Calculated properties

According to r2SCAN+rVV10, one CO molecule in amorphous SiO2 of ordinary density, built by bond switching (at one cell's bottleneck, in a ring of 8 Si and 8 O atoms, centred 2.41 Å from the nearest atom of the undisturbed glass, closest contact C to O 2.49 Å) (remark: the glass is a bond-switching model) has a length of the hop over the barrier of 4.1 Å, a largest net move of an atom of the glass in the hop over the barrier of 0.3 Å, a barrier of that single hop from its shallower side (at coarser settings) of 0.35 eV and a barrier of that single hop from its deeper side (at coarser settings) of 0.38 eV.
According to r2SCAN+rVV10, one Cl2 molecule in organosilicate glass (SiCOH) with two methyl groups to three Si (modelled as Si27C18O45H54) (at one cell's bottleneck, centred 1.96 Å from the nearest atom of the undisturbed glass, closest contact Cl to H 2.62 Å) (remark: the glass is a bond-switching model; for the intact gas, which may also react with the glass; a lower path may be missing) has a length of the hop over the barrier of 4.8 Å, a largest net move of an atom of the glass in the hop over the barrier of 2.2 Å, a barrier of that single hop from its shallower side (at coarser settings) of 0.05 eV and a barrier of that single hop from its deeper side (at coarser settings) of 0.63 eV.